Simulation summary

* half-Heusler BiNiY in F-43m, cubic, conduction electrons: r²SCAN + SOC (remark: The undoped crystal's own electrons and holes change the coefficient by 10 μV/K or more up to 10¹⁸ per cm³ at 300 K, up to 10²⁰ at 600 K and up to 10²⁰ at 900 K, and the second set's often at heavier doping and lower temperature too. Those values, of which some even have their sign reversed, hang on the gap, and on giving electrons and holes the same relaxation time. HSE06 gives these bands a gap of 0.17 eV) thermopower at 600 K for a doping level of 1e+18 cm⁻³ 1 μV K⁻¹, thermopower at 600 K for a doping level of 1e+19 cm⁻³ -107 μV K⁻¹, thermopower at 600 K for a doping level of 1e+20 cm⁻³ -277 μV K⁻¹, thermopower at 600 K for a doping level of 1e+21 cm⁻³ -111 μV K⁻¹
* InIr2Nb2Sb in I-42d, tetragonal, conduction electrons: HSE06 + SOC thermopower at 600 K for a doping level of 1e+18 cm⁻³ -547 μV K⁻¹, thermopower at 600 K for a doping level of 1e+19 cm⁻³ -351 μV K⁻¹, thermopower at 600 K for a doping level of 1e+20 cm⁻³ -169 μV K⁻¹, thermopower at 600 K for a doping level of 1e+21 cm⁻³ -47 μV K⁻¹
* Ba2CaWO6 in Fm-3m, holes: r²SCAN + SOC thermopower at 600 K for a doping level of 1e+18 cm⁻³ 828 μV K⁻¹, thermopower at 600 K for a doping level of 1e+19 cm⁻³ 630 μV K⁻¹, thermopower at 600 K for a doping level of 1e+20 cm⁻³ 432 μV K⁻¹, thermopower at 600 K for a doping level of 1e+21 cm⁻³ 234 μV K⁻¹
* Hf3O8Si in P-43m, cubic, conduction electrons: r²SCAN + SOC thermopower at 600 K for a doping level of 1e+18 cm⁻³ -747 μV K⁻¹, thermopower at 600 K for a doping level of 1e+19 cm⁻³ -548 μV K⁻¹, thermopower at 600 K for a doping level of 1e+20 cm⁻³ -352 μV K⁻¹, thermopower at 600 K for a doping level of 1e+21 cm⁻³ -166 μV K⁻¹